Relaxed structures from a DFT study of Cu on Al's site at the As core of the 90° Shockley partial in AlAs (F-43m)

They can include metastable forms and reference structures, such as a clean host or a free molecule. Learned potentials proposed many of the starting structures, and made any amorphous part.

The defect in the dipole's cell (Al287As288Cu, charge -2), relaxed in r2SCAN:
576
Lattice="19.6482 -19.728 0.0167 22.0094 19.728 -0.0284 0 0 16.0645" pbc="T T T"
Al 22.729 -16.024 0.011
Al 18.003 -12.735 0.009
As 10.991 -10.259 0.019
As 17.979 -10.269 0.007
Al 20.301 -9.449 0.005
As 20.341 -6.987 0.005
As 27.234 -7.001 0.003
Al 22.662 -6.159 0.003
Al 29.544 -6.197 0.024
Al 8.611 -6.123 0.016
As 36.268 -3.796 -0.004
As 8.516 -3.665 0.017
As 22.792 -3.697 -0.001
As 29.618 -3.746 0.028
Al 3.81 -2.863 0.009
Al 18.214 -2.868 0.001
Al 25.119 -2.861 -0.003
As 18.586 -0.426 -0.006
Al 1.096 0.416 0.014
Al 7.929 0.403 0.038
As 35.47 2.837 0.019
As 21.205 2.874 -0.004
Al 23.541 3.706 -0.002
Al 16.693 3.757 0
As 30.656 6.12 0.03
As 16.757 6.199 0.008
As 23.645 6.169 0
Al 19.055 7.002 0.002
Al 25.98 6.98 0.008
Al 32.988 6.974 0.007
As 12.155 9.423 -0.009
As 26.005 9.449 0
As 19.069 9.453 0.007
Al 14.455 10.228 0.031
Al 21.369 10.282 -0.003
Al 28.332 10.278 0.011
As 21.322 12.742 -0.008
As 28.3 12.746 -0.007
Al 16.712 13.49 -0.002
Al 23.629 13.567 -0.012
As 23.51 16.026 -0.024
Al 18.87 16.834 -0.023
As 3.435 -0.416 0.071
Al 30.69 3.621 0.149
As 14.423 12.67 0.08
Al 31.926 -2.918 0.235
Al 13.98 0.617 0.253
As 32.383 -0.529 0.845
Al 11.653 0.607 1.361
As 34.763 -0.612 1.736
As 12.259 -3.573 1.859
As 28.93 -0.497 1.947
Al 24.392 0.416 1.941
As 10.97 2.933 1.921
As 16.972 -16.844 2.011
Al 19.281 -16.018 2.016
As 19.172 -13.558 2.014
As 26.067 -13.524 1.991
Al 14.476 -12.753 2.017
Al 21.482 -12.738 2.013
As 14.481 -10.268 2.012
As 21.451 -10.279 2.011
As 28.339 -10.276 1.998
Al 30.654 -9.513 2.011
Al 9.83 -9.399 2.033
Al 16.814 -9.443 2.016
Al 23.758 -9.449 2.011
As 30.642 -7.084 2.018
As 16.859 -6.973 2.02
As 23.787 -6.996 2.009
As 9.842 -6.903 2.022
Al 19.197 -6.157 2.015
Al 26.098 -6.183 2.006
Al 12.192 -6.058 1.952
As 5.029 -3.669 2.025
As 19.333 -3.695 2.019
As 26.192 -3.734 1.999
Al 35.126 -3.024 2.016
Al 21.676 -2.859 2.006
Al 28.489 -2.888 2.007
Al 14.704 -2.815 1.986
As 22.029 -0.411 1.989
Al 17.551 0.408 2.034
Al 39.307 0.427 1.971
As 4.226 2.871 1.998
As 17.774 2.869 2.008
As 24.71 2.871 1.992
Al 34.131 3.593 2.019
Al 20.079 3.702 2.009
Al 27.093 3.662 2.005
Al 6.489 3.756 1.962
Al 13.237 3.795 1.971
As 27.154 6.142 2.008
As 34.164 6.101 1.999
As 13.298 6.23 2.006
As 20.184 6.163 2.009
Al 8.716 7.014 1.958
Al 15.606 6.99 2.015
Al 22.497 6.995 2.008
As 15.612 9.432 2.032
As 29.518 9.448 2.019
As 22.525 9.459 2.007
Al 17.907 10.256 2.015
Al 24.844 10.286 2.007
As 17.864 12.707 2.015
As 24.811 12.753 1.999
Al 20.151 13.55 2.001
Al 27.132 13.594 2.003
As 20.031 16.008 1.986
Al 22.317 16.85 1.982
As 21.983 19.305 1.984
Al 32.924 -6.266 2.125
Al 7.355 -2.79 2.059
As 15.275 -0.421 2.064
Al 4.642 0.424 2.054
As 31.81 2.719 2.126
Al 29.505 6.953 2.051
As 7.022 -0.341 2.179
As 32.866 -3.84 2.273
Cu 31.059 0.429 2.558
As 11.796 -0.387 3.677
Al 11.201 -2.758 3.928
As 38.104 -0.419 3.924
Al 27.762 0.382 3.86
Al 35.702 0.405 3.851
As 20.441 -16.851 4.022
Al 22.741 -16.024 4.026
As 15.677 -13.567 4.019
As 22.63 -13.567 4.021
Al 17.999 -12.742 4.021
Al 24.928 -12.741 4.015
As 10.992 -10.273 4.034
As 17.98 -10.278 4.019
As 24.887 -10.291 4.016
Al 20.302 -9.455 4.019
Al 27.191 -9.489 4.009
Al 13.314 -9.401 4.012
As 27.188 -7.053 4.015
As 20.345 -6.994 4.018
As 13.338 -6.908 3.993
Al 29.502 -6.313 4.023
Al 22.662 -6.16 4.015
Al 15.698 -6.121 4.026
Al 8.684 -6.006 4.033
As 29.482 -3.905 4
As 36.274 -3.771 4.042
As 15.803 -3.654 4.037
As 22.79 -3.703 4.012
As 8.713 -3.489 4.038
Al 3.789 -2.872 4.023
Al 18.189 -2.852 4.024
Al 25.113 -2.873 4.002
As 3.441 -0.42 4.016
As 25.425 -0.425 3.979
Al 1.117 0.421 3.997
Al 14.094 0.391 4.038
Al 20.928 0.419 4.027
As 28.24 2.823 4.025
As 14.327 2.864 3.964
As 21.219 2.874 4.012
As 35.443 2.858 3.991
As 7.565 3.014 3.997
Al 16.627 3.687 4.007
Al 23.556 3.702 4.001
Al 37.773 3.692 3.983
Al 9.867 3.785 3.95
As 16.725 6.146 4.02
As 9.859 6.23 3.96
As 23.658 6.17 4.01
Al 12.157 7.018 4.008
Al 19.03 6.971 4.015
Al 25.993 6.992 4.01
Al 32.984 6.955 4.008
As 19.055 9.428 4.018
As 12.15 9.453 4.017
As 26.028 9.47 4.011
Al 14.463 10.217 4.045
Al 21.357 10.268 4.014
Al 28.359 10.318 4.018
As 21.314 12.728 4.008
As 28.361 12.809 4.006
Al 16.714 13.507 4.031
Al 23.619 13.557 4.004
As 23.494 16.016 3.992
Al 18.866 16.858 3.983
As 18.582 -0.41 4.081
Al 30.675 3.569 4.079
As 30.654 6.088 4.077
As 14.442 12.649 4.084
Al 31.674 -2.961 4.279
Al 8.045 0.614 4.273
As 31.157 -0.567 4.757
Al 10.366 0.604 5.383
As 28.877 -0.617 5.8
As 34.793 -0.478 5.918
Al 39.291 0.419 5.931
As 10.981 2.937 5.937
As 16.954 -16.852 6.02
Al 19.271 -16.027 6.028
As 19.165 -13.565 6.031
As 26.064 -13.524 6.037
Al 14.505 -12.729 6.026
Al 21.477 -12.745 6.03
As 14.491 -10.253 6.017
As 21.444 -10.285 6.029
As 28.34 -10.277 6.018
Al 23.751 -9.457 6.022
Al 30.649 -9.496 6.043
Al 9.83 -9.404 6.039
Al 16.824 -9.441 6.025
As 16.869 -6.978 6.021
As 23.775 -7.005 6.026
As 9.841 -6.908 6.038
Al 19.204 -6.16 6.024
Al 26.087 -6.209 6.024
Al 12.189 -6.06 6.021
As 26.158 -3.763 6.023
As 5.005 -3.701 6.022
As 19.341 -3.703 6.021
As 12.249 -3.571 6.022
Al 28.469 -3.022 6.001
Al 21.683 -2.865 6.021
Al 35.109 -2.937 6.03
Al 7.319 -2.808 6.029
As 22.044 -0.419 6.028
Al 24.371 0.431 5.997
As 4.217 2.876 6.024
As 17.75 2.865 6.02
As 24.694 2.883 6.018
Al 13.269 3.726 5.981
Al 20.069 3.691 6.015
Al 27.06 3.688 5.998
Al 34.266 3.677 6.038
Al 6.489 3.755 6.03
As 13.293 6.178 6.002
As 20.178 6.155 6.022
As 27.142 6.161 6.026
As 34.194 6.153 6.018
Al 8.718 7.008 5.98
Al 15.595 6.973 6.029
Al 22.493 6.984 6.016
Al 29.488 6.975 6.049
As 15.608 9.42 6.05
As 22.521 9.449 6.019
As 29.513 9.462 6.033
Al 17.908 10.24 6.027
Al 24.84 10.273 6.017
As 17.873 12.688 6.026
As 24.8 12.737 6.01
Al 20.154 13.554 6.013
Al 27.12 13.571 6.008
As 20.033 16.016 5.994
Al 22.32 16.857 5.998
As 22.001 19.316 5.974
As 30.641 -7.063 6.05
Al 32.941 -6.287 6.107
Al 14.664 -2.793 6.063
As 6.747 -0.409 6.103
Al 4.473 0.414 6.062
Al 17.382 0.418 6.073
As 32.896 -3.858 6.181
As 14.994 -0.347 6.186
As 31.945 2.819 6.161
Al 32.543 0.411 6.469
As 10.221 -0.403 7.682
Al 10.836 -2.784 7.936
Al 27.948 0.402 7.9
Al 35.944 0.39 7.878
As 20.432 -16.853 8.039
Al 22.73 -16.023 8.043
As 15.678 -13.559 8.039
As 22.633 -13.561 8.039
Al 18.002 -12.736 8.041
Al 24.923 -12.699 8.031
As 17.977 -10.27 8.039
As 24.899 -10.25 8.032
Al 27.211 -9.452 8.026
Al 13.323 -9.43 8.03
Al 20.301 -9.45 8.037
As 13.366 -6.954 8.008
As 20.341 -6.987 8.038
As 27.232 -7.001 8.034
Al 22.663 -6.159 8.035
Al 8.61 -6.124 8.048
Al 15.717 -6.148 8.031
As 36.269 -3.796 8.02
As 8.516 -3.666 8.049
As 15.852 -3.691 8.028
As 22.794 -3.696 8.034
As 29.606 -3.748 8.049
Al 3.81 -2.863 8.04
Al 18.214 -2.869 8.033
Al 25.12 -2.862 8.023
As 18.585 -0.426 8.027
As 25.554 -0.417 7.963
As 38.258 -0.434 7.973
Al 1.097 0.417 8.043
Al 20.907 0.421 8.014
As 35.473 2.829 8.037
As 7.629 2.879 8.01
As 21.205 2.874 8.027
As 28.249 2.851 8.003
As 14.408 3.015 8.016
Al 23.541 3.707 8.022
Al 37.791 3.702 8.015
Al 9.884 3.767 7.952
Al 16.693 3.757 8.031
As 9.856 6.21 7.983
As 16.757 6.199 8.039
As 23.643 6.169 8.03
Al 12.163 6.984 8.011
Al 19.055 7.001 8.032
Al 25.977 6.98 8.033
Al 32.99 6.963 8.029
As 12.155 9.421 8.021
As 26.004 9.449 8.031
As 19.068 9.453 8.037
Al 21.369 10.282 8.027
Al 28.331 10.277 8.041
As 21.322 12.742 8.023
As 28.299 12.745 8.025
Al 16.715 13.487 8.028
Al 23.629 13.566 8.019
As 23.51 16.026 8.006
Al 18.874 16.83 8.007
As 10.989 -10.269 8.052
Al 29.543 -6.209 8.054
As 3.435 -0.415 8.103
Al 7.929 0.403 8.07
Al 30.647 3.62 8.111
As 30.653 6.112 8.066
Al 14.457 10.22 8.06
As 14.427 12.662 8.104
Al 31.925 -3.011 8.251
Al 13.979 0.617 8.284
As 32.484 -0.61 8.78
Al 11.653 0.607 9.393
As 34.785 -0.617 9.794
As 12.258 -3.575 9.891
As 16.976 -16.844 10.043
Al 19.286 -16.016 10.048
As 19.173 -13.557 10.046
As 26.067 -13.525 10.023
Al 14.474 -12.766 10.05
Al 21.484 -12.736 10.045
As 14.475 -10.28 10.045
As 21.453 -10.276 10.043
As 28.339 -10.277 10.03
Al 30.655 -9.521 10.042
Al 16.811 -9.449 10.048
Al 23.76 -9.446 10.043
As 30.644 -7.09 10.049
As 23.792 -6.99 10.042
Al 19.195 -6.16 10.047
Al 26.104 -6.18 10.039
Al 12.191 -6.061 9.984
As 26.201 -3.72 10.034
Al 21.674 -2.86 10.038
Al 14.703 -2.816 10.018
As 28.85 -0.472 9.977
As 22.022 -0.41 10.023
Al 24.378 0.425 9.97
Al 39.312 0.429 9.999
As 4.227 2.871 10.03
As 10.97 2.933 9.953
As 17.773 2.87 10.04
As 24.703 2.877 10.026
Al 34.193 3.574 10.05
Al 20.079 3.703 10.04
Al 27.078 3.671 10.033
Al 6.49 3.756 9.995
Al 13.237 3.794 10.003
As 27.147 6.146 10.041
As 34.148 6.079 10.033
As 13.298 6.229 10.038
As 20.183 6.163 10.041
Al 8.716 7.012 9.99
Al 15.607 6.988 10.047
Al 22.495 6.996 10.04
As 22.524 9.46 10.038
Al 17.908 10.254 10.047
Al 24.843 10.286 10.038
As 17.865 12.706 10.047
As 24.81 12.752 10.031
Al 20.154 13.548 10.033
Al 27.131 13.594 10.034
As 20.033 16.006 10.017
Al 22.319 16.849 10.013
As 21.986 19.304 10.015
Al 9.83 -9.403 10.064
As 16.856 -6.978 10.053
As 9.841 -6.906 10.054
As 5.029 -3.669 10.057
As 19.332 -3.697 10.052
Al 35.145 -3.048 10.052
Al 28.513 -2.93 10.051
Al 7.355 -2.79 10.091
As 15.273 -0.422 10.095
Al 4.643 0.424 10.085
Al 17.549 0.409 10.064
Al 29.495 6.954 10.079
As 15.613 9.43 10.064
As 29.517 9.446 10.051
Al 32.934 -6.302 10.156
As 7.023 -0.341 10.211
As 31.763 2.779 10.182
As 32.886 -3.87 10.295
Al 31.087 0.399 10.519
As 11.795 -0.387 11.708
Al 27.718 0.406 11.945
Al 35.732 0.409 11.929
Al 24.929 -12.741 12.047
As 24.887 -10.29 12.048
Al 27.191 -9.491 12.042
Al 13.315 -9.404 12.046
As 27.188 -7.053 12.049
As 20.345 -6.994 12.05
As 13.337 -6.91 12.025
Al 22.663 -6.16 12.048
As 29.493 -3.917 12.046
As 22.792 -3.702 12.044
Al 25.115 -2.876 12.042
Al 11.2 -2.759 11.96
As 3.443 -0.42 12.047
As 25.406 -0.421 12.012
As 38.119 -0.424 11.954
Al 1.121 0.422 12.027
As 14.327 2.864 11.997
As 21.217 2.875 12.045
As 35.451 2.856 12.04
As 7.565 3.014 12.029
Al 16.627 3.687 12.039
Al 23.553 3.706 12.04
Al 37.787 3.695 12.017
Al 9.867 3.785 11.983
As 9.859 6.229 11.993
As 23.656 6.173 12.043
Al 12.158 7.016 12.041
Al 19.029 6.971 12.048
Al 25.99 6.993 12.049
As 26.026 9.47 12.043
Al 21.357 10.267 12.047
As 21.314 12.728 12.041
As 28.36 12.81 12.037
Al 23.62 13.557 12.036
As 23.495 16.015 12.024
Al 18.874 16.851 12.018
As 20.443 -16.851 12.054
Al 22.743 -16.024 12.058
As 15.676 -13.567 12.054
As 22.631 -13.567 12.053
Al 18.001 -12.742 12.053
As 10.991 -10.277 12.066
As 17.98 -10.277 12.052
Al 20.302 -9.455 12.051
Al 29.506 -6.332 12.059
Al 15.697 -6.123 12.058
Al 8.684 -6.006 12.065
As 36.28 -3.775 12.084
As 15.801 -3.655 12.068
As 8.713 -3.489 12.07
Al 3.789 -2.873 12.055
Al 18.186 -2.852 12.056
As 18.577 -0.41 12.113
Al 14.094 0.391 12.07
Al 20.921 0.421 12.061
As 28.223 2.836 12.068
As 16.725 6.146 12.054
As 30.65 6.105 12.112
Al 32.991 6.953 12.052
As 19.055 9.428 12.05
As 12.151 9.45 12.05
Al 14.465 10.21 12.08
Al 28.357 10.32 12.05
As 14.446 12.642 12.125
Al 16.718 13.501 12.065
Al 30.64 3.613 12.196
Al 31.707 -3.037 12.308
Al 8.045 0.614 12.305
As 31.198 -0.62 12.846
Al 10.366 0.604 13.415
As 28.885 -0.615 13.831
As 34.801 -0.482 13.962
Al 24.361 0.435 14.043
Al 39.302 0.421 13.968
As 10.981 2.937 13.97
Al 13.269 3.726 14.014
Al 20.068 3.692 14.05
As 13.292 6.178 14.035
Al 8.718 7.008 14.013
As 24.8 12.737 14.043
Al 20.154 13.553 14.047
Al 27.12 13.571 14.041
As 20.034 16.015 14.03
Al 22.322 16.856 14.03
As 22.008 19.316 14.004
As 16.958 -16.851 14.055
Al 19.274 -16.026 14.06
As 19.166 -13.564 14.063
As 26.064 -13.524 14.07
Al 14.506 -12.729 14.064
Al 21.479 -12.744 14.062
As 14.491 -10.253 14.05
As 21.445 -10.284 14.061
As 28.34 -10.277 14.051
Al 23.753 -9.456 14.055
Al 30.65 -9.499 14.077
Al 9.83 -9.402 14.073
Al 16.824 -9.441 14.059
As 30.641 -7.066 14.088
As 16.868 -6.978 14.053
As 23.778 -7.003 14.058
As 9.841 -6.906 14.069
Al 32.94 -6.286 14.144
Al 19.204 -6.16 14.057
Al 26.09 -6.208 14.061
Al 12.189 -6.059 14.053
As 26.164 -3.76 14.058
As 5.005 -3.7 14.055
As 19.34 -3.702 14.052
As 12.248 -3.57 14.054
Al 28.481 -3.035 14.055
Al 21.68 -2.865 14.054
Al 35.111 -2.94 14.073
Al 7.319 -2.808 14.061
Al 14.663 -2.792 14.095
As 6.747 -0.409 14.136
As 22.037 -0.418 14.057
Al 4.473 0.414 14.095
Al 17.38 0.418 14.107
As 4.217 2.876 14.057
As 17.749 2.865 14.052
As 24.693 2.885 14.054
Al 27.06 3.687 14.073
Al 34.264 3.677 14.09
Al 6.489 3.755 14.062
As 20.177 6.155 14.055
As 27.142 6.16 14.062
As 34.194 6.154 14.059
Al 15.595 6.973 14.064
Al 22.493 6.985 14.052
Al 29.485 6.983 14.1
As 15.608 9.42 14.087
As 22.521 9.449 14.053
As 29.511 9.468 14.063
Al 17.908 10.239 14.06
Al 24.84 10.273 14.051
As 17.874 12.687 14.062
As 32.897 -3.857 14.242
As 14.992 -0.346 14.219
As 31.942 2.813 14.21
Al 32.579 0.412 14.602
As 10.221 -0.403 15.715
Al 35.95 0.395 15.93
As 13.368 -6.949 16.04
Al 10.837 -2.783 15.969
As 25.559 -0.42 15.984
As 38.265 -0.431 16
Al 20.908 0.421 16.049
Al 27.968 0.392 16.017
As 28.275 2.846 16.046
As 7.629 2.879 16.043
As 14.407 3.015 16.048
Al 37.783 3.703 16.048
Al 9.884 3.767 15.984
As 9.856 6.21 16.016
Al 12.162 6.985 16.044
As 20.431 -16.853 16.072
As 15.681 -13.556 16.074
As 22.633 -13.561 16.071
Al 24.922 -12.699 16.064
As 24.899 -10.251 16.065
Al 27.211 -9.451 16.058
Al 13.324 -9.424 16.063
Al 15.718 -6.145 16.064
As 15.852 -3.689 16.059
